Relaxed structures from a DFT study of interstitial O near the interface of amorphous Al2O3 on amorphous SiO2

They can include metastable forms and reference structures, such as a clean host or a free molecule. Learned potentials proposed many of the starting structures, and made any amorphous part.

A periodic cell (Al52O149Si35), relaxed in r2SCAN:
236
Lattice="11 0 0 0 11 0 0 0 24.3453" pbc="T T T"
Al 2.39 8.411 0.04
Al 5.354 0.997 0.134
Al 2.504 2.912 0.139
O 2.877 6.342 0.191
Si 7.133 7.415 0.243
O 1.054 1.951 0.371
Si 8.902 5.149 0.407
O 4.198 8.695 0.352
O 4.078 2.161 0.51
Al 6.002 4.814 0.581
O 2.397 10.292 0.6
Al 0.894 0.212 0.761
Al 10.521 2.803 0.844
O 7.653 4.346 1.137
O 9.442 1.534 1.177
O 6.072 6.542 1.173
Al 9.856 7.76 1.228
O 8.096 8.309 1.245
O 9.548 6.036 1.642
Al 3.849 9.995 1.617
O 5.141 0.189 1.741
O 1.869 7.997 1.692
O 2.642 3.711 1.763
Al 2.386 6.312 1.927
O 5.438 4.111 2.077
Al 4.173 2.951 2.181
O 10.919 3.539 2.399
O 0.626 10.857 2.508
Al 8.508 1.267 2.567
O 10.521 8.525 2.603
Al 7.411 9.094 2.827
O 7.496 10.836 2.784
O 1.187 5.537 2.944
Al 5.436 6.777 2.91
O 5.796 8.469 2.94
Al 1.263 9.183 2.881
Al 7.133 4.109 2.998
Al 10.32 5.145 2.989
O 7.086 2.272 3.1
Al 1.519 3.685 3.191
O 3.69 6.435 3.176
O 3.073 9.86 3.186
Al 5.928 0.861 3.265
O 4.42 1.993 3.633
O 8.761 4.378 3.689
Al 0.324 0.875 3.919
O 1.663 1.994 3.884
O 6.371 5.618 3.926
O 9.601 1.354 3.966
O 8.383 8.384 4.086
O 10.164 6.265 4.324
Al 10.197 7.993 4.332
O 2.763 4.071 4.432
O 0.983 8.548 4.522
Al 3.864 10.28 4.691
O 5.549 10.826 4.686
Al 3.037 5.756 4.774
Al 3.159 2.34 4.988
Al 9.126 5.187 5.344
Al 9.408 2.368 5.41
O 10.883 3.299 5.411
O 0.249 10.897 5.453
O 2.995 0.535 5.6
O 3.565 8.805 5.637
O 4.411 5.699 5.817
Al 6.221 5.944 5.761
Al 7.886 8.216 5.801
O 8.003 6.391 6.008
Al 1.875 8.33 5.984
O 8.376 3.645 6.066
O 2.003 6.586 6.116
O 7.971 10.038 6.11
Al 6.502 0.031 6.231
O 6.103 7.737 6.166
O 9.841 8.348 6.176
Al 9.694 10.42 6.435
Al 1.594 0.157 6.585
O 6.548 1.675 6.592
O 9.489 1.226 6.737
O 3.53 2.958 6.685
O 10.305 5.473 6.716
Al 4.737 8.537 6.914
Al 10.992 3.921 7.02
O 6.109 4.603 7.029
Al 7.105 3.167 7.158
Al 4.347 4.543 7.27
O 5.606 10.011 7.294
O 1.698 9.529 7.362
Al 9.819 6.907 7.601
O 1.27 1.449 7.716
O 1.558 4.232 7.681
Al 1.855 5.944 7.831
O 10.111 10.468 8.179
Al 10.499 1.302 8.331
Al 2.526 2.806 8.259
O 3.56 5.879 8.334
O 10.131 3.102 8.363
O 0.479 6.982 8.421
O 8.745 8.108 8.498
O 4.003 8.761 8.546
O 8.719 5.682 8.732
O 7.344 3.278 8.967
O 4.253 3.599 8.974
Al 2.445 9.428 9.027
Al 5.703 9.605 9.039
Al 8.919 9.698 9.218
Al 8.967 4.031 9.319
Al 7.748 6.978 9.406
O 7.313 10.395 9.367
O 6.231 7.91 9.638
O 5.046 0.068 9.828
O 1.909 2.73 9.946
Al 5.818 3.633 9.864
O 2.422 10.877 10.03
Al 3.716 5.362 10.136
O 1.755 5.462 10.148
O 10.794 1.017 10.174
Al 0.71 6.899 10.193
O 1.911 8.233 10.283
O 5.603 5.288 10.404
Al 6.645 0.618 10.606
Al 1.537 1.245 10.817
O 9.53 9.816 10.822
O 9.703 4.067 10.886
O 8.271 1.165 11.035
O 5.891 2.387 11.144
O 7.793 6.682 11.132
O 10.323 7.166 11.111
Si 9.647 0.356 11.224
O 4.007 6.897 11.15
Al 5.877 6.97 11.236
Al 4.017 10.847 11.237
Al 1.507 3.966 11.267
Si 2.911 8.004 11.627
O 3.317 4.203 11.653
O 3.647 9.336 11.963
O 3.095 1.054 12.137
Si 9.103 6.959 12.112
O 5.76 10.962 12.092
O 0.887 2.35 12.185
O 7.495 3.997 12.286
Si 9.096 4.197 12.377
O 0.913 4.936 12.614
O 10.236 0.527 12.721
Si 6.367 2.94 12.659
O 1.889 7.409 12.705
O 6.114 7.819 12.766
O 9.296 5.647 13.024
O 8.731 8.114 13.154
Si 10.744 1.953 13.314
Si 3.636 4.138 13.266
O 9.63 3.083 13.38
O 5.213 3.819 13.38
Si 1.597 6.033 13.543
Si 6.309 0.184 13.604
O 6.888 1.707 13.574
Si 3.063 1.34 13.746
Si 7.245 8.384 13.764
O 2.802 2.92 13.958
O 3.09 5.48 13.992
O 7.311 10.009 13.971
O 2.08 0.27 14.435
O 4.49 1.328 14.56
O 5.097 0.002 14.709
O 0.632 6.446 14.748
O 0.087 1.733 14.872
O 7.074 7.755 15.243
Si 1.013 0.639 15.611
O 0.234 10.355 16.145
Si 10.955 6.537 16.193
O 9.784 5.439 16.439
O 10.299 7.998 16.451
O 1.781 1.325 16.828
Si 6.872 7.862 16.835
O 5.394 7.321 17.215
O 1.133 6.303 17.263
Si 10.669 9.339 17.269
O 7.097 9.436 17.289
O 8.152 1.204 17.607
O 7.785 6.739 17.564
O 1.716 3.768 17.661
Si 8.832 5.533 17.758
O 3.208 8.362 17.922
O 8.185 4.03 17.968
Si 1.858 2.244 18.131
O 9.443 9.998 18.065
Si 7.958 10.605 18.073
Si 1.862 5.266 18.24
O 3.417 5.721 18.253
Si 4.22 7.142 18.277
O 0.706 8.979 18.439
Si 8.003 2.534 18.597
O 3.293 2.01 18.846
O 9.749 6.08 18.987
Si 2.196 9.006 18.997
O 0.739 1.762 19.227
O 6.517 2.297 19.238
O 2.59 10.526 19.28
O 7.273 10.772 19.546
O 1.121 5.255 19.693
O 4.724 7.278 19.831
Si 3.32 0.799 19.924
O 9.049 2.436 19.859
O 4.822 0.407 20.224
Si 6.326 0.955 20.151
Si 10.678 5.749 20.274
O 2.336 8.11 20.342
Si 0.798 1.412 20.826
Si 3.671 7.521 21.049
O 9.741 4.708 21.071
O 2.388 1.256 21.197
Si 9.57 3.142 21.236
O 10.995 0.098 21.291
O 10.994 6.846 21.383
O 0.052 2.598 21.625
O 6.628 1.326 21.665
O 3.379 6.193 21.911
O 4.306 8.628 22.043
O 9.913 8.981 22.139
O 8.53 2.871 22.441
Si 10.12 10.521 22.546
Si 0.015 7.88 22.61
O 8.702 0.262 22.73
Si 7.713 1.527 22.826
O 1.526 8.37 22.916
O 2.491 4.068 23.242
Si 3.43 5.365 23.296
Si 5.057 9.147 23.342
O 5.125 10.719 23.37
O 6.474 8.367 23.502
O 4.96 4.909 23.599
O 8.009 6.23 23.874
O 10.846 10.513 23.972
O 10.503 7.359 24.055
O 6.879 1.735 24.192
O 10.015 4.171 24.218

A periodic cell (Al52O149Si35), relaxed in r2SCAN:
236
Lattice="11 0 0 0 11 0 0 0 24.3453" pbc="T T T"
Al 5.343 0.985 0.135
Al 2.383 8.393 0.051
Al 2.488 2.893 0.156
O 2.867 6.321 0.206
Si 7.125 7.399 0.251
O 1.039 1.927 0.376
Si 8.895 5.134 0.415
O 4.192 8.678 0.359
O 4.061 2.142 0.517
Al 5.989 4.798 0.583
O 2.394 10.274 0.603
Al 0.889 0.189 0.778
Al 10.509 2.787 0.853
O 7.644 4.333 1.141
O 9.427 1.518 1.18
O 6.06 6.526 1.174
Al 9.851 7.744 1.244
O 8.091 8.291 1.252
O 9.548 6.018 1.649
Al 3.847 9.978 1.625
O 5.142 0.172 1.738
O 1.863 7.977 1.7
O 2.623 3.687 1.78
Al 2.377 6.292 1.943
O 5.429 4.087 2.074
Al 4.159 2.935 2.19
O 10.911 3.526 2.401
O 0.63 10.829 2.524
Al 8.511 1.25 2.582
O 10.527 8.503 2.618
Al 7.41 9.077 2.837
O 7.497 10.82 2.791
Al 5.422 6.761 2.915
O 5.794 8.451 2.938
Al 1.269 9.154 2.903
Al 7.129 4.096 3.001
Al 10.311 5.126 3.003
O 1.179 5.52 2.965
O 7.086 2.256 3.106
Al 1.501 3.665 3.218
O 3.677 6.419 3.188
O 3.072 9.84 3.191
Al 5.924 0.846 3.264
O 4.411 1.97 3.635
O 8.755 4.363 3.698
Al 0.334 0.83 3.945
O 1.649 1.973 3.909
O 6.367 5.599 3.913
O 9.619 1.339 3.972
O 8.392 8.373 4.091
O 10.163 6.253 4.333
O 2.754 4.051 4.446
Al 10.206 7.979 4.351
O 0.993 8.518 4.546
Al 3.859 10.254 4.701
O 5.544 10.801 4.673
Al 3.004 5.745 4.797
Al 3.152 2.311 4.995
Al 9.425 2.388 5.391
O 10.87 3.371 5.383
Al 9.139 5.188 5.365
O 0.262 10.864 5.485
O 2.991 0.504 5.613
O 3.559 8.782 5.642
Al 6.218 5.928 5.747
O 4.412 5.68 5.793
Al 7.887 8.198 5.799
O 7.988 6.374 5.998
Al 1.874 8.305 6.03
O 8.395 3.649 6.073
O 6.1 7.724 6.136
O 7.989 10.03 6.101
Al 6.513 0.013 6.202
O 1.997 6.565 6.176
O 9.845 8.33 6.2
O 6.574 1.659 6.547
Al 9.698 10.432 6.452
Al 1.615 0.103 6.636
O 9.514 1.248 6.723
O 3.545 2.927 6.678
O 10.305 5.503 6.751
Al 4.745 8.518 6.906
Al 0.006 3.952 7.011
O 6.1 4.571 7.017
Al 7.117 3.148 7.126
Al 4.334 4.53 7.232
O 5.636 9.988 7.265
O 1.698 9.483 7.42
Al 9.888 6.954 7.636
O 1.264 1.457 7.688
O 1.583 4.226 7.652
Al 1.86 5.934 7.944
Al 2.518 2.785 8.23
O 10.094 10.506 8.206
Al 10.512 1.33 8.317
O 3.602 5.862 8.309
O 10.155 3.126 8.367
O 0.49 7.007 8.508
O 8.805 8.129 8.543
O 4.015 8.775 8.518
O 8.712 5.683 8.753
O 7.375 3.237 8.93
O 4.229 3.582 8.968
Al 5.668 9.639 9.016
Al 2.469 9.343 9.148
Al 8.982 4.037 9.325
Al 8.944 9.714 9.27
Al 7.757 6.996 9.354
O 7.309 10.336 9.412
O 6.212 7.873 9.512
O 5.107 0.293 9.617
Al 5.833 3.598 9.768
O 1.901 2.755 9.921
O 2.418 10.959 9.895
O 1.774 5.454 10.046
Al 3.724 5.275 10.071
O 10.819 1.075 10.18
O 5.658 5.237 10.301
Al 0.744 6.94 10.316
O 1.963 8.201 10.441
Al 6.684 0.691 10.492
Al 1.545 1.278 10.798
O 8.291 1.283 10.916
O 9.744 4.166 10.897
O 9.528 9.916 10.882
Al 5.831 6.896 11.023
Al 4.021 10.983 10.956
O 5.912 2.458 11.122
O 4.037 6.756 11.083
O 7.708 6.784 11.124
O 10.271 7.302 11.144
Si 9.645 0.471 11.213
Al 1.492 4.014 11.217
O 3.97 9.313 11.25
O 3.29 4.145 11.66
Si 3.261 7.998 11.821
O 5.793 0.009 11.917
O 3.017 0.929 12.069
Si 9.011 7.111 12.1
O 0.93 2.455 12.193
O 7.574 4.041 12.294
Si 9.157 4.341 12.395
O 0.903 5.174 12.438
Si 6.401 3.03 12.609
O 10.167 0.707 12.727
O 5.858 7.853 12.702
O 2.09 7.524 12.861
O 9.232 5.82 13.033
O 8.422 8.278 13.071
Si 10.785 2.086 13.324
O 5.266 3.932 13.327
Si 3.656 4.042 13.258
O 4.459 7.925 13.259
O 9.759 3.299 13.443
Si 6.042 0.324 13.476
O 6.809 1.759 13.54
Si 1.642 6.094 13.524
Si 3.191 1.105 13.696
Si 7.012 8.499 13.82
O 3.089 2.69 13.98
O 2.99 5.295 14.031
O 6.827 10.076 14.112
O 4.606 0.508 14.178
O 2.087 0.211 14.45
O 0.626 6.441 14.716
O 0.159 1.8 14.862
O 6.907 7.731 15.213
Si 1.026 0.656 15.595
O 0.176 10.411 16.128
Si 10.966 6.538 16.166
O 9.794 5.44 16.419
O 10.319 8.008 16.41
O 1.813 1.301 16.825
Si 6.816 7.843 16.835
O 1.132 6.295 17.245
O 7.069 9.42 17.25
Si 10.66 9.353 17.24
O 5.37 7.281 17.262
O 7.784 6.729 17.486
O 8.14 1.188 17.583
O 1.684 3.748 17.657
Si 8.831 5.527 17.729
O 8.187 4.021 17.942
O 3.188 8.338 17.931
O 9.41 9.963 18.041
Si 7.936 10.588 18.048
Si 1.85 2.225 18.128
Si 1.83 5.246 18.236
O 3.388 5.691 18.276
Si 4.183 7.112 18.311
O 0.702 9.007 18.408
Si 7.999 2.522 18.576
O 3.284 2.012 18.852
O 9.717 6.098 18.969
Si 2.181 9.004 18.998
O 0.732 1.724 19.213
O 6.513 2.285 19.216
O 2.599 10.517 19.278
O 7.244 10.751 19.513
O 1.072 5.244 19.677
O 9.043 2.419 19.836
Si 3.312 0.797 19.928
O 4.685 7.258 19.859
Si 6.321 0.946 20.136
O 4.815 0.411 20.225
Si 10.636 5.749 20.265
O 2.302 8.109 20.346
Si 0.788 1.413 20.824
O 9.68 4.706 21.037
Si 3.628 7.513 21.074
O 2.376 1.25 21.197
Si 9.557 3.136 21.215
O 10.974 0.118 21.316
O 10.966 6.825 21.389
O 6.644 1.306 21.643
O 0.056 2.631 21.584
O 3.338 6.18 21.926
O 4.281 8.617 22.055
O 9.921 8.975 22.13
O 8.539 2.84 22.429
Si 0.005 7.864 22.617
Si 10.111 10.508 22.565
O 8.685 0.232 22.758
Si 7.708 1.508 22.825
O 1.521 8.339 22.921
O 2.478 4.046 23.255
Si 3.413 5.346 23.309
Si 5.049 9.132 23.35
O 5.126 10.704 23.368
O 6.465 8.348 23.505
O 4.949 4.896 23.598
O 8.003 6.216 23.881
O 10.841 10.487 23.989
O 10.487 7.355 24.061
O 6.857 1.738 24.174
O 10.001 4.151 24.219

A periodic cell (Al52O149Si35), relaxed in r2SCAN:
236
Lattice="11 0 0 0 11 0 0 0 24.3453" pbc="T T T"
Al 2.461 8.395 0.092
Al 5.347 0.937 0.174
Al 2.555 2.914 0.158
O 2.913 6.264 0.191
Si 7.206 7.379 0.202
O 4.284 8.571 0.317
O 1.141 1.92 0.442
Si 8.983 5.118 0.414
Al 6.064 4.774 0.549
O 4.102 2.142 0.556
O 2.561 10.182 0.733
Al 1.092 0.158 0.809
Al 10.588 2.77 0.866
O 7.718 4.316 1.121
O 6.153 6.505 1.142
O 9.447 1.556 1.165
O 8.146 8.288 1.217
Al 9.909 7.735 1.257
O 9.613 6.005 1.661
O 1.912 7.903 1.717
O 5.174 0.135 1.767
O 2.674 3.764 1.774
Al 4.104 9.723 1.787
Al 2.421 6.206 1.92
O 5.488 4.093 2.048
Al 4.199 2.967 2.205
O 10.97 3.547 2.409
O 0.726 10.806 2.535
Al 8.524 1.263 2.553
O 10.574 8.51 2.623
O 5.715 8.535 2.702
Al 7.406 9.101 2.75
O 7.526 10.83 2.766
Al 5.456 6.777 2.85
Al 1.361 9.122 2.915
Al 7.167 4.093 2.972
Al 10.353 5.126 3.04
O 7.107 2.259 3.113
O 1.254 5.522 3.078
O 3.736 6.396 3.147
Al 1.549 3.651 3.234
Al 5.931 0.851 3.261
O 3.165 9.7 3.295
O 4.45 1.988 3.639
O 8.781 4.359 3.697
Al 0.348 0.816 3.924
O 9.639 1.344 3.938
O 1.672 1.962 3.915
O 6.404 5.627 3.868
O 8.355 8.361 4.013
O 10.142 6.268 4.35
Al 10.21 7.998 4.337
O 2.831 4.017 4.433
O 1.004 8.521 4.561
O 5.558 10.78 4.64
Al 2.984 5.737 4.729
Al 3.916 10.133 4.837
Al 3.186 2.272 4.99
Al 9.416 2.369 5.37
O 10.874 3.334 5.392
Al 9.094 5.192 5.359
O 0.231 10.868 5.465
O 3.005 0.463 5.62
Al 6.189 5.954 5.679
Al 7.836 8.214 5.713
O 4.374 5.717 5.788
O 6.055 7.776 5.796
O 3.588 8.681 5.809
O 8.36 3.627 6.046
O 7.965 6.396 6.039
Al 1.889 8.273 6.028
O 1.935 6.517 6.108
O 7.945 10.024 6.091
Al 6.47 0.001 6.182
O 9.794 8.355 6.162
Al 9.663 10.399 6.445
Al 1.583 0.113 6.588
O 6.522 1.641 6.577
O 9.486 1.224 6.703
O 3.507 2.923 6.687
O 10.245 5.464 6.756
Al 10.957 3.92 7.013
O 6.063 4.579 6.967
Al 7.07 3.147 7.105
Al 4.884 8.297 7.059
Al 4.299 4.544 7.206
O 5.493 10.005 7.172
O 1.6 9.489 7.382
Al 9.762 6.917 7.609
O 1.24 1.426 7.708
O 1.524 4.215 7.684
Al 1.803 5.931 7.828
Al 2.483 2.787 8.238
O 10.019 10.491 8.216
Al 10.462 1.305 8.311
O 10.086 3.098 8.35
O 3.529 5.91 8.288
O 0.431 6.967 8.43
O 6.08 7.813 8.527
O 8.769 8.077 8.569
O 3.917 8.868 8.643
O 8.567 5.662 8.732
O 7.294 3.24 8.925
Al 5.591 9.66 8.89
O 4.176 3.634 8.956
Al 2.33 9.408 9.04
Al 7.481 6.983 9.169
Al 8.911 4.035 9.285
Al 8.895 9.65 9.279
O 7.22 10.199 9.461
O 5.008 0.177 9.701
Al 5.76 3.593 9.776
O 1.878 2.744 9.941
O 2.337 10.884 10.001
Al 3.695 5.373 10.062
O 1.737 5.48 10.122
O 10.767 1.089 10.191
Al 0.612 6.889 10.203
O 1.839 8.198 10.335
O 5.564 5.213 10.409
Al 6.603 0.559 10.524
Al 1.513 1.273 10.832
O 9.762 4.146 10.824
O 8.193 1.222 10.91
O 9.507 9.911 10.873
O 7.485 6.988 10.979
O 10.167 7.27 11.031
O 5.801 2.388 11.099
O 4.016 6.857 11.149
Al 3.944 10.833 11.073
Si 9.588 0.465 11.207
Al 1.441 4.002 11.224
Si 2.918 7.978 11.616
O 3.24 4.18 11.701
Al 5.775 6.517 11.742
O 3.636 9.338 11.877
Si 8.868 7.186 11.957
O 5.747 10.905 11.964
O 3.04 0.993 12.076
O 7.577 3.917 12.129
O 0.913 2.427 12.228
Si 9.145 4.345 12.304
Si 6.431 2.922 12.51
O 0.773 5.056 12.502
O 10.075 0.739 12.728
O 9.022 5.843 12.849
O 1.994 7.391 12.796
O 5.951 7.81 12.956
O 8.516 8.333 13.037
Si 10.725 2.1 13.33
O 5.297 4.016 13.256
Si 3.579 4.071 13.279
O 5.653 5.504 13.279
O 9.714 3.337 13.406
Si 6.011 0.221 13.524
Si 1.503 6.024 13.542
O 6.682 1.733 13.551
Si 3.206 1.074 13.704
Si 7.104 8.464 13.859
O 3.267 2.671 14.014
O 2.865 5.254 14.096
O 4.568 0.383 14.22
O 6.902 10.073 14.168
O 2.03 0.278 14.444
O 0.511 6.445 14.72
O 0.088 1.833 14.874
O 7.215 7.79 15.322
Si 0.984 0.706 15.611
O 0.161 10.447 16.15
Si 10.912 6.57 16.204
O 9.732 5.493 16.481
O 10.309 8.051 16.462
O 1.785 1.353 16.829
Si 6.897 7.892 16.898
O 1.12 6.308 17.231
O 5.399 7.346 17.182
Si 10.671 9.395 17.282
O 7.088 9.47 17.353
O 8.159 1.233 17.668
O 1.709 3.779 17.665
O 7.772 6.778 17.682
Si 8.822 5.566 17.833
O 3.22 8.378 17.909
O 8.187 4.058 18.036
Si 1.863 2.259 18.146
O 9.446 10.014 18.111
Si 7.966 10.631 18.131
Si 1.859 5.285 18.222
O 3.416 5.734 18.195
Si 4.226 7.149 18.25
O 0.743 9.041 18.42
Si 8.019 2.559 18.668
O 3.305 2.025 18.849
O 9.77 6.099 19.039
Si 2.227 9.029 18.999
O 0.75 1.777 19.244
O 6.54 2.321 19.319
O 2.646 10.54 19.29
O 7.289 10.788 19.602
O 1.146 5.287 19.688
O 4.733 7.252 19.801
Si 3.344 0.825 19.944
O 9.073 2.459 19.917
Si 6.356 0.971 20.224
O 4.842 0.458 20.281
Si 10.714 5.765 20.315
O 2.363 8.117 20.334
Si 0.814 1.424 20.846
Si 3.699 7.51 21.039
O 9.787 4.72 21.122
O 2.404 1.276 21.208
O 0.018 0.104 21.297
Si 9.593 3.157 21.302
O 0.046 6.865 21.415
O 6.694 1.295 21.733
O 0.076 2.6 21.668
O 3.412 6.182 21.903
O 4.377 8.615 21.999
O 9.987 8.998 22.216
O 8.548 2.881 22.503
Si 10.206 10.541 22.605
Si 0.091 7.886 22.657
O 8.79 0.281 22.831
Si 7.759 1.516 22.912
O 1.609 8.359 22.952
O 2.563 4.018 23.215
Si 3.483 5.332 23.279
Si 5.116 9.094 23.323
O 5.181 10.665 23.387
O 6.546 8.32 23.453
O 5.023 4.89 23.566
O 8.107 6.198 23.861
O 0.015 10.554 23.985
O 10.582 7.347 24.092
O 6.877 1.703 24.249
O 10.109 4.148 24.232

A periodic cell (Al52O149Si35), relaxed in r2SCAN:
236
Lattice="11 0 0 0 11 0 0 0 24.3453" pbc="T T T"
Al 2.39 8.42 0.038
Al 5.356 1.001 0.135
Al 2.502 2.915 0.129
O 2.874 6.347 0.187
Si 7.128 7.42 0.239
O 4.197 8.703 0.347
O 1.05 1.956 0.363
Si 8.9 5.157 0.406
O 4.077 2.165 0.501
Al 5.996 4.82 0.575
O 2.394 10.299 0.592
Al 0.889 0.216 0.751
Al 10.518 2.81 0.839
O 7.649 4.35 1.125
O 9.439 1.538 1.167
O 6.069 6.547 1.169
Al 9.848 7.768 1.229
O 8.089 8.317 1.24
O 9.541 6.045 1.641
Al 3.843 10 1.615
O 5.136 0.191 1.738
O 1.862 8.001 1.685
O 2.636 3.712 1.753
Al 2.38 6.318 1.922
O 5.433 4.114 2.067
Al 4.167 2.955 2.174
O 10.912 3.543 2.395
O 0.619 10.855 2.495
Al 8.501 1.269 2.555
O 10.512 8.528 2.604
Al 7.404 9.095 2.826
O 7.491 10.837 2.78
O 1.181 5.54 2.935
Al 5.428 6.779 2.908
O 5.788 8.471 2.935
Al 1.255 9.183 2.877
Al 7.127 4.111 2.99
Al 10.315 5.149 2.985
O 7.08 2.273 3.092
Al 1.512 3.685 3.18
O 3.682 6.437 3.171
O 3.064 9.859 3.179
Al 5.922 0.863 3.263
O 4.414 1.992 3.623
O 8.754 4.388 3.675
Al 0.316 0.869 3.908
O 1.653 1.992 3.87
O 6.364 5.616 3.918
O 9.597 1.353 3.953
O 8.374 8.373 4.08
O 10.166 6.26 4.329
Al 10.19 7.989 4.332
O 2.757 4.068 4.416
O 0.977 8.539 4.515
Al 3.858 10.267 4.687
O 5.54 10.822 4.678
Al 3.021 5.754 4.769
Al 3.146 2.33 4.971
Al 9.121 5.18 5.339
Al 9.409 2.357 5.403
O 10.874 3.3 5.405
O 0.237 10.89 5.441
O 2.982 0.522 5.585
O 3.553 8.788 5.622
O 4.4 5.699 5.806
Al 6.213 5.932 5.752
Al 7.876 8.207 5.794
O 8.367 3.632 6.038
O 7.996 6.381 6.01
Al 1.863 8.315 5.976
O 1.983 6.574 6.122
O 6.094 7.723 6.146
O 7.965 10.03 6.101
Al 6.492 0.015 6.228
O 9.831 8.341 6.175
Al 9.687 10.413 6.436
Al 1.584 0.143 6.573
O 6.542 1.656 6.599
O 9.487 1.22 6.734
O 3.513 2.947 6.657
O 10.28 5.459 6.73
Al 4.721 8.508 6.9
Al 10.98 3.912 7.018
O 6.093 4.578 7.006
Al 7.11 3.154 7.139
Al 4.329 4.527 7.241
O 1.673 9.512 7.346
O 5.597 9.978 7.273
Al 9.799 6.899 7.607
O 1.264 1.442 7.697
O 1.546 4.219 7.673
Al 1.832 5.931 7.846
Al 2.519 2.791 8.239
O 10.115 10.469 8.182
Al 10.504 1.301 8.33
O 3.543 5.848 8.317
O 10.124 3.096 8.366
O 0.448 6.966 8.441
O 8.745 8.113 8.502
O 3.972 8.741 8.522
O 8.696 5.69 8.769
O 7.364 3.272 8.938
O 4.234 3.563 8.936
Al 2.413 9.395 9.01
Al 5.697 9.574 9.017
Al 8.932 9.697 9.228
Al 8.979 4.035 9.338
O 7.314 10.36 9.337
Al 7.722 7.005 9.405
O 6.182 7.877 9.618
O 5.055 0.084 9.745
Al 5.812 3.604 9.785
O 1.914 2.726 9.93
O 2.426 10.864 9.977
Al 3.7 5.327 10.108
O 1.737 5.457 10.139
O 10.833 1.026 10.175
Al 0.665 6.885 10.22
O 5.596 5.242 10.334
O 1.871 8.222 10.294
Al 6.67 0.621 10.524
Al 1.581 1.242 10.817
O 9.522 9.858 10.839
O 8.294 1.217 10.917
O 9.828 4.155 10.869
O 5.904 2.39 11.083
O 7.774 6.834 11.147
O 3.987 6.877 11.063
Al 4.019 10.816 11.131
Si 9.654 0.408 11.202
Al 5.846 6.835 11.242
O 10.319 7.256 11.182
Al 1.485 3.963 11.253
Si 2.918 7.974 11.597
O 3.298 4.17 11.663
O 3.67 9.313 11.886
O 5.843 10.907 11.981
O 3.103 0.984 12.083
O 7.606 3.997 12.127
O 0.941 2.366 12.191
Si 9.059 7.084 12.15
Si 9.186 4.293 12.356
Si 6.438 3.009 12.548
O 0.876 4.955 12.589
O 10.186 0.615 12.717
O 1.981 7.366 12.745
O 6 8.131 12.887
O 9.25 5.749 13.033
O 5.92 6.615 13.028
O 8.65 8.267 13.182
Si 10.779 2.01 13.306
O 5.314 3.907 13.277
Si 3.707 4.059 13.257
O 9.708 3.188 13.383
Si 6.144 0.319 13.518
O 6.88 1.771 13.493
Si 1.618 5.984 13.553
Si 3.275 1.127 13.715
Si 7.242 8.574 13.919
O 3.145 2.713 13.998
O 3.042 5.314 14.039
O 4.697 0.529 14.207
O 7.056 10.174 14.179
O 2.169 0.237 14.473
O 0.17 1.765 14.845
O 0.655 6.425 14.757
O 7.14 7.839 15.333
Si 1.077 0.664 15.593
O 0.247 10.406 16.128
Si 10.973 6.554 16.197
O 10.339 8.031 16.428
O 9.779 5.482 16.452
O 1.831 1.336 16.829
Si 6.883 7.896 16.924
O 5.407 7.32 17.235
Si 10.691 9.379 17.245
O 1.132 6.314 17.286
O 7.068 9.468 17.391
O 8.158 1.232 17.631
O 7.805 6.778 17.637
O 1.71 3.772 17.666
Si 8.849 5.559 17.786
O 3.208 8.35 17.908
O 8.198 4.058 17.987
O 9.451 10.018 18.039
Si 1.873 2.25 18.136
Si 7.976 10.639 18.119
Si 1.865 5.266 18.25
O 3.424 5.713 18.255
Si 4.219 7.136 18.283
O 0.722 9.026 18.423
Si 8.014 2.563 18.619
O 3.305 2.033 18.866
O 9.778 6.083 19.011
Si 2.211 9.019 18.982
O 0.751 1.75 19.219
O 6.527 2.332 19.256
O 2.643 10.531 19.252
O 7.328 10.827 19.607
O 1.141 5.248 19.711
O 4.718 7.284 19.836
Si 3.342 0.805 19.926
O 9.061 2.457 19.877
O 4.848 0.428 20.23
Si 6.345 0.997 20.182
Si 10.702 5.746 20.298
O 2.333 8.128 20.331
Si 0.805 1.404 20.821
O 9.758 4.714 21.101
Si 3.661 7.535 21.051
O 2.392 1.228 21.197
O 10.971 0.107 21.277
Si 9.595 3.146 21.259
O 0.02 6.847 21.399
O 0.085 2.606 21.62
O 6.616 1.394 21.694
O 3.368 6.208 21.91
O 4.301 8.644 22.037
O 9.915 8.979 22.129
O 8.574 2.854 22.473
Si 10.105 10.521 22.535
Si 0.023 7.891 22.615
O 8.673 0.24 22.72
Si 7.721 1.531 22.85
O 1.531 8.389 22.912
O 2.492 4.072 23.233
Si 3.427 5.372 23.291
Si 5.057 9.155 23.338
O 5.137 10.726 23.364
O 6.469 8.366 23.493
O 4.959 4.919 23.589
O 8.012 6.24 23.87
O 10.839 10.527 23.957
O 10.51 7.377 24.06
O 6.891 1.731 24.218
O 10.021 4.186 24.22
